crystal & space group & case & functional & surface energy [J/m²] \\
\hline
CV2 & Pbcn & (010) surface, 5.7 Å film & DFT (PBEsol) & 3.72 \\